First-principles data

According to r2SCAN+rVV10, V substituting for W in a free-standing 2H-WTe2 monolayer (remark: not checked against measurements) has a charge-neutral formation energy with respect to bcc vanadium and bcc tungsten of -0.63 eV. At the rev-vdW-DF2 level, Al(CH3)ClF adsorbed on the Al/Ir-terminated IrAl(110) surface (remark: this method missed its lab check on binding energies) shows a harmonic-oscillator adsorption free energy at 10 Pa, 200 °C of -0.68 eV, a harmonic-oscillator adsorption free energy at 10 Pa, 300 °C of -0.40 eV and a harmonic-oscillator adsorption free energy at 10 Pa, 400 °C of -0.13 eV.